When an O vacancy (charge 0; 4.5 Å into the orthorhombic Hf0.5Zr0.5O2 from the interface; nearest its centre are Zr at 2.0 Å, Hf at 2.1 Å and Zr at 2.2 Å) in a stack of o-Hf0.5Zr0.5O2(100)/a-SiO2 heterostructure is calculated with PBEsol on HSE06 geometries (remark: atoms' shifts narrowly missed their lab check; one small model of the interface; the alloy is an ordered stand-in), the mean initial-state O 1s core-electron binding energy shift (ΔCEBE) induced by the defect on 2 atoms lying 3.4 Å from its centre is 0.01 eV.

When an O vacancy (charge 0; 2.7 Å into the amorphous InGaZn4O7 from the interface; nearest its centre are Ga at 1.5 Å, Zn at 1.7 Å and Zn at 2.0 Å) in a stack of amorphous InGaZn4O7 capped with amorphous HfO2 is calculated with PBEsol on HSE06 geometries (remark: atoms' shifts narrowly missed their lab check; one small model of the interface), the defect-induced O 1s core-level binding energy shift (initial-state approximation, single atom at 2.7 Å from the defect centre, higher-valued of 2 groups there) is 0.14 eV, the defect-induced initial-state O 1s CLS of a single atom at 2.8 Å from the centre of the defect is 0.16 eV, the mean initial-state O 1s core-electron binding energy shift (ΔCEBE) induced by the defect on 2 atoms lying 2.9 Å from its centre is 0.08 eV, the defect-induced O 1s core-level binding energy shift (initial-state approximation, single atom at 3.1 Å from the defect centre, lower-valued of 2 groups there) is -0.08 eV, the defect-induced O 1s core-level binding energy shift (initial-state approximation, single atom at 3.1 Å from the defect centre, higher-valued of 2 groups there) is 0.12 eV and the defect-induced O 1s core-level binding energy shift (initial-state approximation, single atom at 3.3 Å from the defect centre, lower-valued of 2 groups there) is -0.11 eV.

We ran PBEsol on HSE06 geometries on an O vacancy (charge +1; spin moment 1 μB; 0.7 Å into the monoclinic HfO2 from the interface; nearest its centre are Hf at 1.9 Å, Hf at 1.9 Å and O at 2.3 Å) in a stack of monoclinic HfO2(001) slab supported on non-crystalline SiO2 (remark: atoms' shifts narrowly missed their lab check; one small model of the interface) and found that its defect-induced initial-state O 1s CLS of a single atom at 3.4 Å from the centre of the defect is 0.31 eV, its defect-induced initial-state O 1s CLS of a single atom at 3.6 Å from the centre of the defect is 0.37 eV and its defect-induced initial-state Hf 4f CLS of a single atom at 3.7 Å from the centre of the defect is 0.30 eV.

We ran PBEsol on HSE06 geometries on N on O's site with added H (charge +6; 1.2 Å into the amorphous In3GaZn2O8 from the interface; nearest its centre are H at 1.2 Å, N at 1.2 Å and O at 1.3 Å) in a stack of amorphous HfO2 on amorphous In3GaZn2O8 (remark: atoms' shifts narrowly missed their lab check; one small model of the interface; includes a wider rearrangement of the stack; atoms move off their sites) and found that its defect-induced initial-state O 1s CLS of a single atom at 3.2 Å from the centre of the defect is 0.49 eV, its defect-induced initial-state In 3d CLS of a single atom at 3.4 Å from the centre of the defect is 0.61 eV, its defect-induced initial-state O 1s CLS of a single atom at 3.4 Å from the centre of the defect is 0.59 eV, its defect-induced initial-state O 1s CLS of a single atom at 3.6 Å from the centre of the defect is 1.33 eV, its defect-induced initial-state O 1s CLS of a single atom at 3.8 Å from the centre of the defect is 0.39 eV and its defect-induced initial-state In 3d CLS of a single atom at 3.8 Å from the centre of the defect is 0.78 eV.

When interstitial C (charge -1; spin moment 1 μB; 1.2 Å into the amorphous SiO2 from the interface; nearest its centre are C at 0.0 Å, O at 1.3 Å and O at 1.3 Å) in a stack of 4H-SiC(1-100) with an overlayer of SiO2 is calculated with PBEsol on HSE06 geometries (remark: atoms' shifts narrowly missed their lab check; one small model of the interface), the defect-induced O 1s core-level binding energy shift (initial-state approximation, single atom at 1.3 Å from the defect centre, lower-valued of 2 groups there) is -0.48 eV, the defect-induced O 1s core-level binding energy shift (initial-state approximation, single atom at 1.3 Å from the defect centre, higher-valued of 2 groups there) is 0.16 eV, the defect-induced initial-state Si 2p CLS of a single atom at 1.8 Å from the centre of the defect is -0.79 eV, the defect-induced initial-state Si 2p CLS of a single atom at 2.6 Å from the centre of the defect is -0.60 eV, the defect-induced initial-state O 1s CLS of a single atom at 2.7 Å from the centre of the defect is -0.22 eV and the defect-induced initial-state O 1s CLS of a single atom at 2.8 Å from the centre of the defect is -0.51 eV.

When an O vacancy with added S (charge +2; 0.7 Å into the amorphous InGaZnO4 from the interface; nearest its centre are S at 0.0 Å, O at 1.7 Å and In at 2.4 Å) in a stack of amorphous InGaZnO4 capped with amorphous Al2O3 is calculated with PBEsol on HSE06 geometries (remark: atoms' shifts narrowly missed their lab check; one small model of the interface; includes a wider rearrangement of the stack; atoms move off their sites), the defect-induced initial-state O 1s CLS of a single atom at 1.7 Å from the centre of the defect is 1.91 eV, the defect-induced initial-state In 3d CLS of a single atom at 2.4 Å from the centre of the defect is 0.61 eV, the defect-induced initial-state O 1s CLS of a single atom at 2.6 Å from the centre of the defect is 0.96 eV, the defect-induced initial-state Zn 2p CLS of a single atom at 2.6 Å from the centre of the defect is 0.46 eV, the defect-induced initial-state Ga 2p CLS of a single atom at 2.6 Å from the centre of the defect is 0.39 eV and the defect-induced initial-state O 1s CLS of a single atom at 2.9 Å from the centre of the defect is -0.25 eV.